Simulation summary

When tetragonal SrYZn (P4/nmm) is calculated with DFT (PBEsol), the formation energy is -0.10 eV/atom.
When monoclinic CuAg2Al3S6 (C2) is calculated with r2SCAN+D3(BJ)-ATM (remark: doubtful: it includes the strain energy of another functional's geometry), the formation energy is -0.94 eV/atom.
We ran DFT (PBEsol) on cubic ZrRuIrAl (F-43m) and found that its formation energy is -0.87 eV/atom.
When monoclinic RbKLiAs (P2_1/m) is calculated with MACE-MPA-0 (machine-learned potential), the formation energy is -0.42 eV/atom.
We ran DFT (PBEsol) on rhombohedral Mg3AlGaS6 (R3m) and found that its formation energy is -1.08 eV/atom.
We ran BLYP on hexagonal ordered Zr0.5Hf0.5N (P-6m2) (remark: doubtful: it includes the strain energy of another functional's geometry) and found that its formation energy is -1.79 eV/atom.
When Ba2LuO3Br (P4/nmm) is calculated with r2SCAN+D3(BJ), the formation energy is -3.28 eV/atom.
When monoclinic BaAs2Bi (C2/m) is calculated with DFT (PBEsol), the formation energy is -0.52 eV/atom.
We ran SG4 on tetragonal Hf3Ru2Au (P4/mmm) and found that its formation energy is -0.66 eV/atom.
When SrPd2Si2 (I4/mmm) is calculated with DFT (PBEsol), the formation energy is -0.80 eV/atom.
We ran DFT (PBEsol) on orthorhombic LiTiZnGa (Pmmm) and found that its formation energy is -0.31 eV/atom.
When cubic KSrSb (F-43m) is calculated with PET-OMat-S (machine-learned potential), the formation energy is -0.72 eV/atom.
When tetragonal BaSc2As2 (I4/mmm) is calculated with DFT (PBEsol), the formation energy is -1.10 eV/atom.
We ran HSE06 hybrid DFT on Zr2AgAl (P4/mmm) and found that its formation energy is -0.27 eV/atom.
We ran DFT (PBEsol) on Cs2CaMnBr6 (P-3m1) and found that its formation energy is -1.72 eV/atom.
When triclinic Ag2AlGaS2Te2 (P1) is calculated with optB86b-vdW, the formation energy is -0.47 eV/atom.